We ran r²SCAN on amorphous Ag20Ga5Si25S50 (remark: a learned potential made the glass) and found that its low-frequency dielectric constant is 10.7.
When amorphous Nb62La38 oxide is calculated with r²SCAN (remark: a learned potential made the glass), the low-frequency dielectric constant is 23.4.
We ran r²SCAN on amorphous Ga10Sb30Te10Se50 (at.%) (remark: a learned potential made the glass) and found that its low-frequency dielectric constant is 28.3.
We ran r²SCAN on amorphous Si0.8Mg0.2O1.4N0.267 (remark: a learned potential made the glass) and found that its low-frequency dielectric constant is 5.53.
We ran r²SCAN on amorphous (SiO2)0.606(La2O3)0.212(TiO2)0.182 (remark: a learned potential made the glass) and found that its low-frequency dielectric constant is 12.3.
When amorphous (ZnO)0.762(WO3)0.18(Al2O3)0.058 is calculated with r²SCAN (remark: a learned potential made the glass), the low-frequency dielectric constant is 14.9.
When amorphous Si54La40Ti6 oxide is calculated with r²SCAN (remark: a learned potential made the glass), the low-frequency dielectric constant is 12.5.
When amorphous La0.5Zr0.5O1.065N0.457 is calculated with r²SCAN (remark: a learned potential made the glass), the low-frequency dielectric constant is 25.6.
When amorphous Hf0.79Lu0.21O0.758N0.758 is calculated with r²SCAN (remark: a learned potential made the glass), the low-frequency dielectric constant is 22.6.
When amorphous Si59B27Mg14 oxynitride with 6% N is calculated with r²SCAN (remark: a learned potential made the glass), the low-frequency dielectric constant is 4.84.
We ran r²SCAN on amorphous (ZnO)0.76(GeO2)0.24 (remark: a learned potential made the glass) and found that its low-frequency dielectric constant is 10.8.
When amorphous (SiO2)0.667(B2O3)0.147(K2O)0.133(P2O5)0.053 is calculated with r²SCAN (remark: a learned potential made the glass), the low-frequency dielectric constant is 4.56.